First-principles data

Task: estimate the PBEsol result for the hafnium(IV) nitride(11-20) surface (R-3m) (slab thickness = 5.1 Å).
Answer: EA 2.8 eV

Task: estimate the LDA result for a two-dimensional (2D) nanosheet of scandium(III) selenide (R-3m) (3-layer-thick film).
Answer: EA 5.2 eV

Q: What does TASK give for the (100) surface of GeO2 (Pnma) (7.2 Å film)?
A: The EA is 2.9 eV.

Task: estimate the optB86b-vdW result for a (001)-oriented film of sodium antimony disulfide (roughly 11 Å in thickness, outermost Na sites occupied by Ag).
Answer: EA 4.8 eV

Q: What does PBEsol+U give for the cesium uranate(100) surface (I4/mmm) (slab thickness = 6.6 Å)?
A: The EA is 1.9 eV.

Q: What does MS0 give for the (100) surface of BeTl2SiTe4 (I-42m) (4.2 Å film)?
A: The EA is 4.7 eV.

Q: What does HLE17 give for tellurium-site sulfur (STe) in a sheet of tungsten ditelluride (1 out of 24) (remark: doubtful)?
A: The EA is 4.9 eV.

Task: estimate the r2SCAN result for the (11-20) surface of BaFeTeO6 (P312) (10.2 Å film).
Answer: EA 5.7 eV

Task: estimate the HSEsol+SOC result for the CsRbAu2(110) surface (Amm2) (slab thickness = 12.1 Å).
Answer: EA 2.2 eV

Task: estimate the HSE06 result for molybdenum-site iron (FeMo) (site 2 of 4) in a sheet of TiMo4S8Se2 (1 out of 8) (remark: doubtful).
Answer: EA 5.0 eV

Q: What does r2SCAN give for the AuCuSeS3(001) surface (P21/m) (slab thickness = 7.6 Å)?
A: The EA is 4.5 eV.

Q: What does HSE06 give for the RbK4F5(100) surface (C2/m) (slab thickness = 11.0 Å)?
A: The EA is 1.1 eV.

Q: What does TASK give for a two-dimensional (2D) nanosheet of Nb2Sn3S10 (C2/m) (thickness 1 layer)?
A: The EA is 5.5 eV.

Task: estimate the PBEsol result for the In2Ga2PSb3(11-20) surface (P3m1) (slab thickness = 8.7 Å).
Answer: EA 3.9 eV

Task: estimate the r2SCAN result for the Al3PAs2(100) surface (Cmc21) (slab thickness = 11.9 Å).
Answer: EA 3.7 eV

Task: estimate the r2SCAN result for the CuCd2InSe4(010) surface (Cm) (slab thickness = 4.2 Å).
Answer: EA 3.8 eV

Task: estimate the HSE12s result for the Ga2BN3(100) surface (Imm2) (slab thickness = 4.4 Å).
Answer: EA 3.7 eV

Task: estimate the PBEsol result for the alpha-uranium trioxide(10-10) surface (P-3m1) (slab thickness = 9.8 Å).
Answer: EA 5.7 eV

Q: What does vdW-DF-cx give for the zinc metavanadate(110) surface (Amm2) (slab thickness = 5.6 Å)?
A: The EA is 5.7 eV.

Q: What does HSE06 give for the TiSnS3Se(110) surface (Imm2) (slab thickness = 10.1 Å)?
A: The EA is 4.8 eV.

Q: What does PBEsol give for the In3Ga2As2Sb3(11-20) surface (R3m) (slab thickness = 8.8 Å)?
A: The EA is 4.0 eV.

Q: What does SG4 give for the Fr2KYBr6(110) surface (Fm-3m) (slab thickness = 8.2 Å)?
A: The EA is 2.0 eV.

Q: What does HSE06 give for the Sn4GeTe5(11-20) surface (R-3m) (slab thickness = 8.8 Å)?
A: The EA is 3.8 eV.

Q: What does HISS give for the Fr2AsOF5(100) surface (I4mm) (slab thickness = 9.5 Å)?
A: The EA is 1.7 eV.

Q: What does r2SCAN give for a (110) film of PbO2 (about 9 Å thick, with Se for the outermost O)?
A: The EA is 5.8 eV.

Q: What does HSE06 give for the vanadium dioxide(010) surface (P-1) (slab thickness = 5.0 Å)?
A: The EA is 4.6 eV.

Q: What does SCAN give for the PbSnTe2(11-20) surface (R-3m) (slab thickness = 4.5 Å)?
A: The EA is 3.7 eV.

Q: What does N12-SX give for the (110) surface of MgCu2SiS2Se2 (Fmm2) (5.5 Å film)?
A: The EA is 3.7 eV.

Task: estimate the HSE06 result for the RbSrSb(100) surface (P4/nmm) (slab thickness = 8.4 Å).
Answer: EA 2.4 eV

Task: estimate the HSE06 result for the RbNa2TaSe4(100) surface (I-42m) (slab thickness = 3.8 Å).
Answer: EA 3.1 eV

Q: What does r2SCAN give for sulfur-site arsenic (AsS) (site 3 of 3) in a sheet of thiodithiazyl dichloride (1 out of 15) (remark: doubtful)?
A: The EA is 4.8 eV.

Task: estimate the r2SCAN result for the TlTaSe3(001) surface (Pnma) (slab thickness = 22.1 Å).
Answer: EA 4.8 eV